Computed values

Mo₂Ti₅C₃N₄ [Imm2, #44], -3% biaxial strain in the (100) plane | PET-OMAD-S (machine-learned potential) | volume 9.3 Å³ per atom
Zn₄YLiGe₄ [P4mm, #99] | SevenNet-0 (machine-learned potential) | volume 19.0 Å³ per atom